First-principles data

Within HISS, the Ga-vacancy pair (Ga_Al–V_N) in aluminum nitride (N↑ − N↓ equivalent to 1 μB at q = +2 and 0 μB at q = +1) (remark: this method missed its lab check) is found to have a charge-state transition level (2+/+) referenced to the VBM of 1.38 eV and a charge-state transition level (2+/+) under the CBM of 5.24 eV.
Within G0W0 from r²SCAN + r²SCAN relaxation energies, a Cd-for-C substitution (Cd_C) in silicon carbodiimide nitride (Aea2) (remark: the host's gap may be too narrow; not converged with the cell's size; not checked against measurements) is found to have a charge-state transition level (2+/0) referenced to the VBM of 1.70 eV.
The O-vacancy pair (O_C–V_Si) in 3C-silicon carbide (F-43m) (global-minimum configuration found for each charge state) was studied in DD-r²SCAN (remark: the spin is unsure; not checked against measurements), where its charge-state transition level (0/−) referenced to the VBM equals 2.34 eV, its shift per unit pressure of the (0/-1) defect level measured from the valence band edge, E_T − E_V equals 4 meV/GPa and its pressure coefficient of E_C − ε(0/-1) equals -6 meV/GPa.
gallium interstitial in amorphous HfO2 (averaged over the lowest-energy site in each cell) was studied in r²SCAN+rVV10 on r²SCAN geometries (remark: not checked against measurements; a learned potential made the glass; charge or spin leaves the guest in some cells), where its charge-state transition level (+/0) referenced to the VBM equals 3.49 eV.
The B-Pt pair (B_Si–Pt_Si) in silicon (N↑ − N↓ equivalent to 1 μB at q = 0 and 0 μB at q = -1) was studied in HISS (remark: this method missed its lab check), where its charge-state transition level (0/−) referenced to the VBM equals 0.90 eV and its charge-state transition level (0/−) under the CBM equals 0.52 eV.
Within r2SCAN, the Ge-Ge pair (Ge_Y–Ge_Y) in cubic yttrium oxide (Ia-3) (global-minimum configuration found for each charge state) (remark: its two charges lie on unlike sites or axes; not checked against measurements) is found to have a charge-state transition level (2+/0) referenced to the VBM of 2.58 eV, a shift per unit pressure of the (+2/0) defect level measured from the valence band edge, E_T − E_V of 45 meV/GPa and a pressure coefficient of E_C − ε(+2/0) of -18 meV/GPa.
Co substituting for Zr in free-standing monolayer 1T-ZrSe2 was studied in r²SCAN+rVV10 + spin-orbit coupling (remark: depends on the cell's size; a carrier spreads over the cell; such values missed their lab check), where its charge-state transition level (0/−) referenced to the VBM equals 0.16 eV, its charge-state transition level (0/−) under the CBM equals 0.53 eV and its vacuum-aligned ε(0/-1) equals -5.67 eV.
A Bi-for-Y substitution (Bi_Y) in yttrium aluminum garnet (YAG) was studied in r²SCAN with HSE06 band edges (remark: spin-orbit coupling matters here, and is left out; the host's gap may be too narrow), where its charge-state transition level (2+/+) referenced to the VBM equals 1.15 eV, its charge-state transition level (2+/+) under the CBM equals 5.10 eV, its charge-state transition level (+/0) referenced to the VBM equals 1.59 eV and its charge-state transition level (+/0) under the CBM equals 4.66 eV.
Within PBEsol on r²SCAN geometries, an extra Pd atom in hydrogenated amorphous silicon carbonitride (SiCN:H) with 39% H (mean over cells' lowest sites) (remark: not checked against measurements; the glass is a bond-switching model) is found to have a charge-state transition level (2+/0) referenced to the VBM of 0.32 eV and a charge-state transition level (0/−) referenced to the VBM of 3.02 eV.
Within HISS, a La-for-Ca substitution (La_Ca) in fluorite calcium fluoride (N↑ − N↓ equivalent to 0 μB at q = -1 and 1 μB at q = -2) (remark: this method missed its lab check) is found to have a charge-state transition level (−/2−) referenced to the VBM of 10.34 eV and a charge-state transition level (−/2−) under the CBM of 0.25 eV.
Within r²SCAN with HSE06 band edges, a Cu-for-Mg substitution (Cu_Mg) in MgZn3Se4 (P-43m) (ordered alloy) (remark: less sure for a partly filled d or f shell; the host's gap may be too narrow; this method missed its lab check) is found to have a charge-state transition level (+/0) referenced to the VBM of 0.38 eV, a charge-state transition level (+/0) under the CBM of 2.26 eV, a charge-state transition level (0/−) referenced to the VBM of 1.00 eV and a charge-state transition level (0/−) under the CBM of 1.64 eV.
A Mn-for-In substitution (Mn_In) in cubic indium oxide (In site surrounded by 6 O atoms averaging 2.19 Å away, m_tot(q = +1) = 3 μB, m_tot(q = 0) = 4 μB, q = +1 not in its ground-state configuration) was studied in HISS (remark: this method missed its lab check), where its charge-state transition level (+/0) referenced to the VBM equals 1.54 eV and its charge-state transition level (+/0) under the CBM equals 2.00 eV.
The In-H pair (In_Hf–H_i) in monoclinic hafnium oxide (spin magnetic moments of 1 and 0 μB in charge states -1 and -2, respectively, metastable in charge state -1) was studied in HSE06 (remark: one charge is never the lowest (negative U); the pair isn't bound at some charges), where its charge-state transition level (−/2−) referenced to the VBM equals 2.89 eV and its charge-state transition level (−/2−) under the CBM equals 2.83 eV.
Ni at an interstitial site (Ni_i) in rhombohedral barium titanate was studied in r²SCAN with HSE06 band edges (remark: a lower state may be missing; less sure for a partly filled d or f shell; the host's gap is unsure), where its charge-state transition level (+/0) referenced to the VBM equals 3.76 eV and its charge-state transition level (+/0) under the CBM equals 0.20 eV.
Within r2SCAN, the Zn-vacancy pair (Zn_Ga–V_P) in gallium phosphide (global-minimum configuration found for each charge state) (remark: not checked against measurements) is found to have a charge-state transition level (2+/0) referenced to the VBM of 0.16 eV, a shift per unit pressure of the (+2/0) defect level measured from the valence band edge, E_T − E_V of -80 meV/GPa and a pressure coefficient of E_C − ε(+2/0) of 61 meV/GPa.
The N-Sr pair (N_O–Sr_Zr) in monoclinic zirconia (global-minimum configuration found for each charge state) was studied in HSE06 (remark: not checked against measurements), where its charge-state transition level (3+/2+) referenced to the VBM equals 1.25 eV, its shift per unit pressure of the (+3/+2) defect level measured from the valence band edge, E_T − E_V equals 9 meV/GPa and its pressure coefficient of E_C − ε(+3/+2) equals -12 meV/GPa.
Within r²SCAN with HSE06 band edges, an I-for-As substitution (I_As) in InAl3As4 (P-43m) (ordered alloy) (remark: a charge may not be stable) is found to have a charge-state transition level (2+/+) referenced to the VBM of 1.66 eV, a charge-state transition level (2+/+) under the CBM of 0.49 eV, a charge-state transition level (+/0) referenced to the VBM of 1.69 eV and a charge-state transition level (+/0) under the CBM of 0.46 eV.
The C-N pair (C_Ge–N_Ge) in germanium (N↑ − N↓ equivalent to 1 μB at q = 0 and 0 μB at q = -1) was studied in HSE06, where its charge-state transition level (0/−) referenced to the VBM equals 0.35 eV and its charge-state transition level (0/−) under the CBM equals 0.44 eV.
A Sb-for-Al substitution (Sb_Al) in InAl3P4 (P-43m) (ordered alloy) was studied in HSE06 (remark: a charge may not be stable; the host's gap may be too narrow), where its charge-state transition level (0/−) referenced to the VBM equals 2.33 eV and its charge-state transition level (0/−) under the CBM equals 0.07 eV.
Vanadium (V, which isn't a vacancy) on Ti's site in cubic SrTiO3 (Pm-3m) was studied in G0W0 from r²SCAN + r²SCAN relaxation energies (remark: less sure for a partly filled d or f shell; the host's gap is unsure; not converged with the cell's size; not checked against measurements), where its charge-state transition level (+/0) referenced to the VBM equals 2.13 eV.
Within r²SCAN+rVV10 with HSE06 band edges, a Re-for-Cd substitution (Re_Cd) in wurtzite cadmium selenide (remark: spin-orbit coupling matters here, and is left out; less sure for a partly filled d or f shell) is found to have a charge-state transition level (2+/+) referenced to the VBM of 0.71 eV, a charge-state transition level (2+/+) under the CBM of 0.87 eV, a charge-state transition level (+/0) referenced to the VBM of 1.43 eV and a charge-state transition level (+/0) under the CBM of 0.15 eV.
Cu at an interstitial site (Cu_i) in α-alumina (N↑ − N↓ equivalent to 1 μB at q = +2 and 0 μB at q = +1) was studied in DD-r²SCAN, where its charge-state transition level (2+/+) referenced to the VBM equals 4.16 eV and its charge-state transition level (2+/+) under the CBM equals 5.99 eV.
Se on a lattice site (Se_C) in carbon (Fd-3m) (spin magnetic moments of 1 and 0 μB in charge states -1 and -2, respectively, metastable in charge state -1) was studied in HISS (remark: this method missed its lab check), where its charge-state transition level (−/2−) referenced to the VBM equals 5.50 eV and its charge-state transition level (−/2−) under the CBM equals 0.52 eV.
Sr on Al's site in GaAlSb2 (P-4m2) (an ordered alloy) was studied in r²SCAN+rVV10 with HSE06 band edges (remark: spin-orbit coupling matters here, and is left out; this method missed its lab check), where its charge-state transition level (0/−) referenced to the VBM equals 0.11 eV and its charge-state transition level (0/−) under the CBM equals 0.99 eV.
Ta on Ga's site in luzonite Ga3AlAs4 (P-43m) (an ordered alloy) was studied in G0W0 from r²SCAN + r²SCAN relaxation energies (remark: spin-orbit coupling matters here, and is left out; less sure for a partly filled d or f shell; a charge may not be stable; not converged with the cell's size; not checked against measurements), where its charge-state transition level (2+/+) referenced to the VBM equals 0.42 eV.
an adatom of Cr on free-standing monolayer 1T-HfS2 was studied in dielectric-dependent range-separated hybrid r²SCAN (remark: depends on the cell's size; a charge is only barely stable; such values missed their lab check), where its charge-state transition level (−/2−) referenced to the VBM equals 3.02 eV, its charge-state transition level (−/2−) under the CBM equals 0.03 eV and its vacuum-aligned ε(-1/-2) equals -4.47 eV.
Within r2SCAN, the P-O pair (P_Si–O_i) in beta-silicon nitride (spin magnetic moments of 0 and 1 μB in charge states +1 and 0, respectively, metastable in charge state 0) (remark: the pair isn't bound at some charges; this method missed its lab check) is found to have a charge-state transition level (+/0) referenced to the VBM of 3.35 eV and a charge-state transition level (+/0) under the CBM of 1.64 eV.
The P-H pair (P_Si–H_i) in α-quartz silica (P3221) (spin magnetic moments of 1 and 0 μB in charge states -1 and -2, respectively, metastable in charge state -2) was studied in HISS (remark: one charge is never the lowest (negative U); the pair isn't bound at some charges; this method missed its lab check), where its charge-state transition level (−/2−) referenced to the VBM equals 8.36 eV and its charge-state transition level (−/2−) under the CBM equals 0.61 eV.
A Pb-for-La substitution (Pb_La) in cubic lanthanum oxide (Wyckoff 8a site, 6-fold coordinated by O, mean neighbour distance 2.45 Å) was studied in DD-RSH-CAM (remark: spin-orbit coupling matters here, and is left out; r2SCAN misplaces the host's 4f levels; a charge may not be stable; the host's gap may be too wide; this method missed its lab check), where its charge-state transition level (−/2−) referenced to the VBM equals 5.41 eV, its charge-state transition level (−/2−) under the CBM equals 0.81 eV, its charge-state transition level (2−/3−) referenced to the VBM equals 5.48 eV and its charge-state transition level (2−/3−) under the CBM equals 0.74 eV.
Co on Ge's site in rutile GeO2 (P42/mnm) (net spin 2 μB at charge -1 and 3 μB at charge -2, in a metastable form at charge -1) was studied in r2SCAN (remark: a lower electronic state was found; this method missed its lab check), where its charge-state transition level (−/2−) referenced to the VBM equals 2.29 eV and its charge-state transition level (−/2−) under the CBM equals 0.22 eV.
Within DD-r²SCAN, an As-for-In substitution (As_In) in indium phosphide (N↑ − N↓ equivalent to 0 μB at q = +2 and 1 μB at q = +1) is found to have a charge-state transition level (2+/+) referenced to the VBM of 0.59 eV and a charge-state transition level (2+/+) under the CBM of 0.89 eV.
Si on Zn's site next to interstitial H in wurtzite ZnO (P63mc) (net spin 1 μB at charge +2 and 0 μB at charge +1) was studied in DD-r²SCAN (remark: one charge is never the lowest (negative U); the pair isn't bound at some charges), where its charge-state transition level (2+/+) referenced to the VBM equals 1.60 eV and its charge-state transition level (2+/+) under the CBM equals 1.75 eV.